| Compound | Symmetry | Case | Functional | m_e* [m₀] |
|---|---|---|---|---|
| Ga4Al4P7As | P3m1, no. 156 | under uniaxial strain of +1% in the [0001] direction | GLLB-SC | 0.33 |
| SnF2Br2 | Cmmm, no. 65 | +2.4% biaxial strain in (010), no Poisson relaxation | rVV10 | 0.34 |